DFT results

When an In atom (with a share of the trapped electrons; neighbours O at 2.12, 2.16, 2.29 and 2.34 Å; nearest metal In at 2.75 Å; 3.36 Å from the defect) at interstitial H (charge -1; as a hydroxyl; nearest metals Zn at 2.4 Å, Ga at 2.4 Å, Zn at 2.5 Å, In at 2.7 Å and In at 2.8 Å) in amorphous InGaZnO₄ is calculated with LAK on r2SCAN geometries (remark: such values missed their lab check, which had only other elements; a learned potential made the glass; metals trap two of the electrons, and in HSE06 such forms are almost never as stable as charge +1), the nuclear quadrupole interaction constant C_Q(¹¹⁵In) is -277 MHz and the EFG asymmetry parameter η is 0.50. When the interstitial Frank partial in InP (F4̄3m) (b = 1/3⟨111⟩, line direction ⟨110⟩, stacking fault on (111), lowest-energy core structure found, dislocation dipole array with core separation 21 Å) is calculated with r2SCAN (remark: not checked against measurements; the cell has little or no gap, so it may not be converged), the average dislocation core energy of the In-core and P-core dislocations, core cutoff radius b is 0.679 eV/Å and the average line energy of the In- and P-terminated dislocation cores, sum of core, elastic strain and fault terms is 0.855 eV/Å. When As in place of one Co atom 4.0 Å below the ferromagnetic Co(0001) surface is calculated with rev-vdW-DF2, the height of As relative to the top atomic plane of the clean surface is -3.96 Å, the off-centre displacement of the arsenic atom is 0.01 Å, the closest arsenic–cobalt contact distance is 2.49 Å, the Bader charge on As is -0.24 e, the change in the slab's magnetic moment is -2.7 μB and the largest host-lattice atomic displacement u_max is 0.07 Å. We ran RPBE//rev-vdW-DF2 on the surface reaction CH₃OH(ads) → CH₂OH(ads) + H(ads) on Ru(0001) precovered with 1.9 ethylcyclopentadienyl groups per nm² (slab cell with a surface area of 1.59 nm²) (remark: any barrier to entering the layer is left out) and found that its TS energy vs. gas-phase reactant is 1.29 eV. When MoBr adsorbed on Mo(321) is calculated with r2SCAN+rVV10//rev-vdW-DF2 (remark: the same calculation in rev-vdW-DF2 missed its lab check; some starts fell apart, so it may be short-lived), the energy of formation from Mo(s), HBr(g) and H₂(g) is -2.22 eV. We ran r2SCAN on an O atom (neighbours Ga at 1.86 Å (which has 4 O), In at 2.11 Å (5 O), In at 2.22 Å (5 O); 3.56 Å from the defect) at an O vacancy holding one H (charge -1; as H on metal; the missing O was bonded to 4 In; nearest metals In at 1.9 Å, In at 2.0 Å, In at 2.3 Å, In at 2.3 Å and Ga at 3.5 Å) in amorphous In-Ga-Zn oxide (In:Ga:Zn = 3:1:2) (remark: such values missed their lab check; a learned potential made the glass; metals trap two of the electrons, and in HSE06 such forms are almost never as stable as charge +1) and found that its ¹⁷O quadrupolar coupling constant C_Q is -3.08 MHz and its EFG asymmetry parameter η is 0.73. When the second intermediate (Int2) for HF₂⁻ attack on GeCl₃-OGeH₃ (a cluster representing GeO₂) leading to Ge–O bond rupture in water (3 further explicit waters, etchant at 1 mol/L, associative path; at this point: adduct) is calculated with B3LYP-D4/C-PCM, the internuclear distance of the scissile Ge–O bond to the leaving group is 1.876 Å, the length of the new Ge-F bond is 1.865 Å and the new bond–leaving group bond angle is 88 °. When a free-standing 0.61 nm thick (110) film of NiAl (Pm-3m) (3 atomic layers, with 8.6 O atoms/nm² adsorbed in an ordered layer on the top face) is calculated with PBEsol on rescaled r2SCAN geometries (remark: not checked against measurements), the adsorption energy per O atom relative to ½ O₂ (negative = bound, no ZPE) is -3.56 eV. We ran r2SCAN ΔSCF on r2SCAN+rVV10 geometries on a surface Al atom (bonded to 3 O, and to O of the adsorbate; 0.3 Å above the adsorbate-free surface's top heavy atom) beside reacted hexafluoroacetylacetone (enol) (split into C5HF6O2 (on Al) and H (on O)) on bare α-Al₂O₃ (0001) substrate (adsorption density 0.73 nm⁻²) (remark: its lab check passed, but had no case like this; other products may be lower) and found that its Al 2p3/2 binding energy shift relative to the substrate peak is 0.23 eV, its initial-state Al 2p3/2 chemical shift referenced to the substrate signal is -0.11 eV and its screening component of the substrate-referenced aluminum 2p3/2 binding-energy shift is 0.34 eV. We ran PBEsol on polar orthorhombic (Pca21) HfO₂ with Nd on 18.8% of the cation sites and compensating vacancies on 4.69% of the O sites (zero external stress, random alloy modelled by one Hf₂₆Nd₆O₆₁ SQS) (remark: not checked against measurements; the polar phase is strongly distorted) and found that its Hill average of the bulk modulus, KH is 200 GPa and its isotropic aggregate shear modulus, (GV + GR)/2 is 87 GPa. We ran HSE06-D3(BJ)//r2SCAN+rVV10 on the etch step (*Si)3SiF + H2O(g) → (*Si)2SiF(OH) + *SiH (H2O breaking the Si-Si back bond) on Si(111) with a single fluorine atom chemisorbed on each first-layer silicon atom (A_cell = 1.15 nm²) (remark: r2SCAN+rVV10 missed its lab check on barriers) and found that its activation energy from the adsorbed state is 1.52 eV, its transition-state energy relative to the separated reactants is 1.34 eV, its ΔE‡_rev is 1.50 eV and its largest energy rise from any state to a later one on the reaction profile (overall barrier) is 1.52 eV. We ran RPBE//rev-vdW-DF2 on the surface reaction TiNI(ads) → TiI(ads) + N(ads) on TiN(100) with mixed N/Ti termination (remark: this method puts whole depositions too far uphill) and found that its reaction energy for separately adsorbed reactants and products is 3.11 eV. When Y,Ga-codoped polar orthorhombic (Pca2_1) Hf₀.₅Zr₀.₅O₂ with Y on 3.12% and Ga on 3.12% of the cation sites and compensating vacancies on 1.56% of the O sites (at zero stress, one Hf₁₅Zr₁₅YGaO₆₃ SQS realization, spatially uniform switching, roles of polar and spacer layers exchanged) is calculated with r2SCAN (remark: not checked against measurements), the energy of the polarization-reversed state with respect to the starting state, for a fixed dopant arrangement is 12.5 meV per formula unit and the ½ΔP on switching, c-axis component is 46.4 μC/cm2. We ran optB88-vdW//rev-vdW-DF2 on cyclo[CH₂CH₂CH₂CHCH]* ⟶ cyclo[CH₂CH₂CHCHCH]* + H* on CoSi₂(111) with Si termination (remark: the same calculation in rev-vdW-DF2 missed its lab check) and found that its activation energy (Ea) relative to the adsorbed reactant state is 0.76 eV and its TS energy vs. gas-phase reactant is 0.01 eV. We ran r2SCAN+rVV10 on benzaldehyde adsorbed on hydroxylated monoclinic HfO2(-111), with 2.3 terminal OH and 2.3 bridging OH per nm² (coverage 0.76 per nm², intact) and found that its net charge of the adsorbed species by Bader partitioning is 0.05 e and its vacuum level shift ΔE_vac due to adsorption is -0.90 eV. We ran ωB97M-V/SMD//B3LYP-D4 on the oxidation of the Si–H bond in the silicon cluster model SiH(SiH₃)₂–H by ClO⁻ in aqueous solution (3 additional explicit water molecules, 1 M etchant, stepwise oxidation) (remark: this method missed its lab check) and found that its ΔEel(separated reactants → reactant complex) is -28.4 kJ mol⁻¹, its ΔE_elec of TS1 (Si-O formation) vs. separated reactants is -18.4 kJ mol⁻¹, its electronic energy of the intermediate (IM, adduct) relative to the separated-reactant asymptote is -19.8 kJ mol⁻¹, its electronic energy of the second transition state relative to the separated reactants (H-O forms, Si-H breaks and O-Cl breaks) is 43.0 kJ/mol and its E_elec(PC) rel. to isolated reactants is -434.2 kJ mol⁻¹.